## MgZrP2 (R-3m)
r²SCAN results
mean Bader effective charge Q_B of Mg: 1.68 e
mean Bader effective charge Q_B of Zr: 1.92 e
mean Bader effective charge Q_B of P: -1.80 e

## KGaTi2O6 (C2/c)
r²SCAN results
mean Bader effective charge Q_B of K: 0.87 e
mean Bader effective charge Q_B of Ga: 1.97 e
mean Bader effective charge Q_B of Ti: 2.29 e
mean Bader effective charge Q_B of O: -1.24 e

## CoPd5As (P4/mmm)
r²SCAN results
mean Bader effective charge Q_B of Co: 0.64 e
mean Bader effective charge Q_B of Pd: -0.17 e
mean Bader effective charge Q_B of As: 0.20 e

## Rb2CePmSe4 (P2/m)
r2SCAN+rVV10 results
mean Bader effective charge Q_B of Rb: 0.79 e
mean Bader effective charge Q_B of Ce: 1.82 e
mean Bader effective charge Q_B of Pm: 1.89 e
mean Bader effective charge Q_B of Se: -1.32 e